Calculated properties

crystal & space group & functional & formation energy [eV/atom] \\
\hline
Sc2InGa2N5 & Immm & PET-MAD-S 1.6 (machine-learned potential) & -0.90 \\